Ir₂InSn [P4/mmm] was studied in DFT-r2SCAN, where its mean atomic volume equals 17 Å3/atom.
PtCuAgSb [F4̄3m] was studied in HISS+SOC, where its mean atomic volume equals 17 Å3/atom.